Simulation summary

α-cristobalite SiO2(101) with 4.9 single silanols per nm², reaction Al-O-H* + AlMe3 → Al-O-AlMe2* + CH4 (next cycle's ligand exchange; following O-H* + AlMe3 → O-AlMe2* + CH4 and then O-AlMe2* + H2O → O-AlMe(OH)* + CH4 and then O-AlMe(OH)* + H2O → O-Al(OH)2* + CH4; the grafted Al is bonded to one O and one OH of the surface), 1.63 nm² cell by rev-vdW-DF2//r²SCAN+rVV10 (remark: r2SCAN+rVV10 missed its lab check on barriers; a barrierless path may exist; the reference surface relaxed to a lower form; the starting fragment isn't quite the equation's) => activation energy from the adsorbed state 0.33 eV, TS energy relative to isolated reactants -1.06 eV, back-reaction barrier from the surface-bound products 0.57 eV
Si(100)-(2×1):Cl with one Cl on each dimer atom, etch step (*Si)2(*SiCl)SiCl + Br(g) → Si-Br-Si, with the radical bridging the two atoms whose bond has parted (Br• breaking the Si-Si dimer bond), 1.18 nm² slab cell by HSE06-D3(BJ)//r²SCAN+rVV10 (remark: this method missed its lab check on barriers; a barrierless path may exist; other bonds change too; semilocal DFT tends to lower or remove radicals' barriers; the path was followed in a higher electronic state; the saddle covers only part of the step) => activation energy from the adsorbed state 0.24 eV
Ge(100)-2×1 covered by OH and H (one each per dimer), same-side OH arrangement along the dimer row, reaction O-H* + AlMe2(OiPr) → O-AlMe(OiPr)* + CH4 (first ligand exchange), in-plane supercell area 1.28 nm² by ωB97M-V//r²SCAN+rVV10 with a CCSD(T) cluster correction (remark: r2SCAN+rVV10 missed its lab check on barriers) => activation energy from the adsorbed state 1.14 eV, ETS relative to separated reactants -0.82 eV, reverse barrier height with respect to the products in their adsorbed state 1.48 eV
β-Si3N4(0001) substrate with reactive-site densities of 6.0 OH/nm² and 6.0 NH/nm², reaction O-H* + ZnEt2 → O-ZnEt* + C2H6 (first ligand exchange), in-plane supercell area 1.50 nm² by ωB97M-V//r²SCAN+rVV10 (remark: r2SCAN+rVV10 missed its lab check on barriers) => activation energy from the adsorbed state 0.98 eV, ETS relative to separated reactants 0.31 eV, reverse barrier height with respect to the products in their adsorbed state 1.91 eV, energetic span δE, max(Ej − Ei) with state j after state i, desorption included 0.98 eV